## TiTeSe [P21/m, No. 11]
r2SCAN+rVV10 results
net spin moment: 0.00 μB/atom

## trimanganese silicide [P63/mmc, No. 194]
r2SCAN results
net spin moment: 0.59 μB/atom